When AlN in the NaCl (B1) structure containing 12.5% zinc and 12.5% titanium on the metal sites (zero stress, one Al36Zn6Ti6N48 special quasirandom structure (SQS)) is calculated with DFT (r2SCAN) (remark: not checked against measurements), the a-axis lattice constant is 4.108 angstrom.

When CH3 adsorbed on Ru(10-15) is calculated with RPBE//rev-vdW-DF2 (remark: the same calculation in rev-vdW-DF2 missed its lab check), the adsorption energy, with more negative values meaning stronger binding is -2.11 eV and the formation energy relative to CH4(g) and H2(g) is 0.26 eV.

We ran r2SCAN+rVV10 on (0001)-oriented wurtzite AlN between short-circuited (110)-oriented RhAl electrodes (8 cation planes thick, CsCl-type RhAl strained to fit the film, abrupt single-domain model, at the interface that the polarization points toward) (remark: not checked against measurements; the electrode is strained by up to 6.4%) and found that its number of contacts from film Al to electrode Rh, normalized by interface area is 12.0 per nm², its minimum d(Al–Rh) across the interface (film Al, electrode Rh) is 2.52 angstrom, its ⟨d⟩ of Al(film)–Rh(electrode) contacts is 2.79 angstrom, its number of film-to-electrode Al–Al contacts, normalised by interface area is 4.8 per nm², its nearest film aluminum to electrode aluminum distance is 2.75 angstrom and its mean interfacial contact distance d(Al–Al) between film and electrode is 2.79 angstrom.

We ran hybrid DFT (HSE06) on substitutional W on the N site (W_N) in freestanding monolayer h-BN and found that its charge state with the lowest formation energy at midgap E_F is 0.00 e, its highest thermodynamically stable charge state is 1 e and its lowest stable charge state is -1 e.

We ran HSE06-D3(BJ)//r2SCAN+rVV10 on MoO2Br2 adsorbed on a full inhibitor layer of acetic acid (bound by AcOH + OH* → C2H3O2* + H2O; 5.4 per nm²) on amorphous Al2O3 with 7.2 OH/nm² (1.11 nm² surface unit cell) (remark: not checked against measurements; one patch of a glass that a learned potential made; the reference layer relaxed to a lower form; the slab has a lower form) and found that its energy change on adsorption of the intact molecule (negative if bound) is -1.00 eV.

We ran rev-vdW-DF2//r2SCAN+rVV10 on (dimethylamino)trimethylsilane adsorbed on amorphous Si2N2O with 1.7 NH2, 3.4 OH and 3.4 NH per nm² (1.18 nm² cell) (remark: not checked against measurements; one patch of a glass that a learned potential made; the slab has a lower form) and found that its energy change on adsorption of the intact molecule (negative if bound) is -0.72 eV.

When the aqueous cleavage of the In-N bond of InCl2(H2O)-NH2 (a cluster model of InN) by H3PO4 (3 further explicit waters, etchant at 1 mol/L, a path on which the metal first binds the new group) is calculated with LC-ωPBE-D3(BJ)/SMD//B3LYP-D4 (remark: this method missed its lab check; the change with temperature is unreliable; the metal has fewer neighbors than in many solids, so may react far more easily than its film; the metal may hold too few waters; ωB97M-V's barriers on metals are below measured ones), the log10 of the reaction rate per bond in 1/s from the Eyring equation at 80 °C with 1 M etchant is 2.6 and the log10 of the reaction rate per bond in 1/s from the Eyring equation at 160 °C with 1 M etchant is 4.5.

When siloxane-bridged α-quartz SiO2(0001) with 3.5 HCl/nm² adsorbed on the bare surface (surface unit cell of 1.44 nm²) is calculated with r2SCAN+rVV10 (remark: a rebuilt layer, which a real surface needn't reach; from a provisional projection), the average Si-O back-bond ICOHP before surface modification (bonds that stay intact, surface Si that receives 1 added Cl) is -9.16 eV and the mean ICOHP of remaining silicon–oxygen back bonds after the modification at surface Si attached to 1 added Cl is -8.97 eV.